| compound | symmetry | case | theory | result |
|---|---|---|---|---|
| CsH4IF4 | R3 | - | PBE | density 2.38 g cm⁻³; decomposition energy ΔE_d (compound minus competing phases) 22 meV/atom; cohesion energy 3.14 eV/atom |
| LaYO3 | R3c | temperature: 300 | Boltzmann equation in PET-MAD, on a structure that the potential relaxed and DFT didn't | ratio of coherences' conductivity κ_C to total lattice thermal conductivity at 300 K (Boltzmann equation, machine-learned force field) 4 %; relative weight of the four-phonon channel in the scattering of phonons that carry heat, from MLIP-based Boltzmann transport at 300 K 4 %; Λ_50 at 300 K (phonon BTE, MLIP) 81.6 nm; lattice thermal conductivity along the a axis at 300 K from the Boltzmann transport equation with a machine learning interatomic potential 7.54 W/mK; lattice thermal conductivity along the b axis at 300 K from the Boltzmann transport equation with a machine-learning potential 7.54 W/mK; lattice thermal conductivity along the c axis at 300 K (BTE, MLIP) 6.08 W/mK |
| Ca1 Cd1 F4 | P4/mmm | - | r2SCAN | density 4.78 g cm⁻³; decomposition energy ΔE_d (compound minus competing phases) 2 meV/atom; cohesion energy 4.48 eV/atom |
| Cs1 H8 Tc1 | Cc | compare: mixture | PBEsol against the same mixture | formation energy with respect to competing phases (PBEsol) 27 meV/atom |
| EuSiN2 | P21/c | - | PBE | maximum on-site magnetic moment 6.67 Bohr magnetons; saturation magnetisation μ_0M_s 1.49 T; ferromagnetic stabilization energy relative to the lowest competing magnetic order 13 meV per magnetic atom |
| Ce1 Fe1 H1 Si1 | P4/nmm | - | r2SCAN | formation energy from the elements -0.56 eV/atom |
| F3 Mo7 Rb3 S14 | C2/m | - | r2SCAN+rVV10 | cell volume per atom 20.7 Å^3/atom |
| P2 W3 | P-4m2 | - | r2SCAN | net magnetization 0.00 μB per atom |
| Bi2 Co1 Hf4 | I4/mcm | - | r2SCAN | formation energy from the elements -0.32 eV/atom |
| Cl4 F1 Pa1 | P-1 | - | HSE06 | calculated energy gap 3.93 eV |
| MgRu2ZnGa2Ge2 | Pmn21 | - | r2SCAN | net magnetization 0.00 μB per atom |
| Co2 K1 Lu1 O5 | P4/mmm | - | r2SCAN linear response | spin-wave bandwidth (linear response) 251 meV; Curie-Weiss temperature from linear response -1760 K; linear-response magnon speed 81.2 km s⁻¹ |
| Be1 Ge1 O4 Sr1 | Cc | - | r2SCAN | density 4.35 g cm⁻³; decomposition energy ΔE_d (compound minus competing phases) 21 meV/atom; cohesion energy 5.61 eV/atom |
| Br1 I1 Te2 | C2/m | - | r2SCAN+D4 | net magnetization 0.00 μB per atom |
| K5 O4 Y1 | I-42m | - | r2SCAN | formation energy from the elements -1.68 eV/atom |
| LiMn2BO6 | Fdd2 | - | r2SCAN+U | maximum on-site magnetic moment 2.50 Bohr magnetons; saturation magnetisation μ_0M_s 0.00 T; ferromagnetic stabilization energy relative to the lowest competing magnetic order -4 meV per magnetic atom |
| Ti3In | Pmmn | - | r2SCAN | density 5.89 g cm⁻³; decomposition energy ΔE_d (compound minus competing phases) 6 meV/atom; cohesion energy 4.30 eV/atom; D(E_F) 0.67 per eV per atom |
| BiUTaO6 | Pc | - | r2SCAN | density 9.84 g cm⁻³; decomposition energy ΔE_d (compound minus competing phases) 77 meV/atom; cohesion energy 6.42 eV/atom |
| Mn1 Na3 S4 | P-421c | - | r2SCAN | formation energy from the elements -0.97 eV/atom |
| F6 Mo1 Na3 | P21/c | - | r2SCAN+U | maximum spin polarization of the current over all directions 0.0 %; max. AM spin splitting 0.00 eV; mean altermagnetic spin-splitting energy ⟨ΔE⟩ 0.000 eV; stabilization energy of the best altermagnetic state over the best non-altermagnetic state -0.1 meV per magnetic atom |
| Bi1 Cr2 Cu1 O6 | Imm2 | transition: Curie | r2SCAN linear response, mean field | mean-field Curie temperature from linear-response theory 491 K |
| Hf1 Os1 Si1 | P21/m | - | r2SCAN | cell volume per atom 15.8 Å^3/atom |
| Ge4 Pb6 S5 Te5 | R3m | - | PBE | net magnetization 0.00 μB per atom |
| Ni2ZrSb | P63/mmc | - | r2SCAN | shear modulus 68 GPa; Young modulus 178 GPa |